Compound  System  Method  Remark  Result
4H-SiC(11-20), clean before adsorbing 18.6 Cl nm⁻²  in-plane supercell area: 1.07 nm2  r²SCAN+rVV10  a rebuilt layer, which a real surface needn't reach; from a provisional projection  mean ICOHP of the intact back bonds to Si before the modification (lifted surface C bonded to 1 Cl of the added atoms) -9.28 eV; mean ICOHP of the intact back bonds to Si after the modification (lifted surface C bonded to 1 Cl of the added atoms) -7.08 eV
Si(100) slab with N surface coverage of 10.2 atoms per square nanometre, built from the bare p(2×2) surface with buckled dimers  in-plane supercell area: 1.18 nm2  r²SCAN+rVV10  a rebuilt layer, which a real surface needn't reach; from a provisional projection  mean ICOHP of the intact back bonds to Si before the modification (lifted surface Si bonded to 2 N of the added atoms) -5.84 eV; mean ICOHP of the intact back bonds to Si after the modification (lifted surface Si bonded to 2 N of the added atoms) -4.51 eV